{"formula": "Ge3Si3N8", "sg": "P-6", "case": "Al substituting for Ge, 1 in 6", "xc": "r²SCAN+D3(BJ)", "remark": "doubtful: the moment doesn't fit the electron count, so bands are partly filled on this k-mesh", "net spin moment of the cell [μB]": 0.852, "largest spin moment on one atom [μB]": 0.222}
{"formula": "GaAl₂N₃", "sg": "Cm, #8", "case": "neutral vacant nitrogen site (site 4 of 6), 24-atom host supercell", "xc": "DFT-PBEsol", "remark": "doubtful", "net spin moment of the cell [μB]": 0.292, "largest spin moment on one atom [μB]": 0.023}
{"formula": "cesium calcium chloride (CsCaCl₃)", "sg": "Cmmm, #65", "case": "substitutional yttrium on the calcium site, -1.5% biaxial strain in the (110) plane (indexed on the ordered cell), 16.7% Y doping", "xc": "DFT-PBE", "net spin moment of the cell [μB]": 1, "largest spin moment on one atom [μB]": 0.328}
{"formula": "Li2TaNbO6", "sg": "R3", "case": "neutral Nb vacancy, 40-atom cell", "xc": "DFT-PBE", "remark": "doubtful", "net spin moment of the cell [μB]": 5}
{"formula": "Sn₃Ge₂SiN₈", "sg": "Pm, #6", "case": "substitutional sulfur on the nitrogen site (site 1 of 8), 6.25% S doping", "xc": "DFT (LDA)", "remark": "doubtful: the moment doesn't fit the electron count, so bands are partly filled on this k-mesh", "net spin moment of the cell [μB]": 0.583, "largest spin moment on one atom [μB]": 0.062}
{"formula": "HfSSe", "case": "neutral vacant selenium site in a sheet, 36-atom host supercell", "xc": "DFT-PBE", "remark": "doubtful", "net spin moment of the cell [μB]": 0.484, "largest spin moment on one atom [μB]": 0.039}
{"formula": "BiSbSe₃", "sg": "R3m, #160", "case": "neutral vacant antimony site, 35-atom host supercell", "xc": "DFT (LDA)", "remark": "doubtful", "net spin moment of the cell [μB]": 0.131, "largest spin moment on one atom [μB]": 0.010}
{"formula": "Ga₄TeSe₂S", "sg": "P3m1, #156", "case": "substitutional phosphorus on the selenium site (site 2 of 2), 12.5% P doping", "xc": "PBE+D3(BJ)", "remark": "doubtful", "net spin moment of the cell [μB]": 0.369, "largest spin moment on one atom [μB]": 0.042}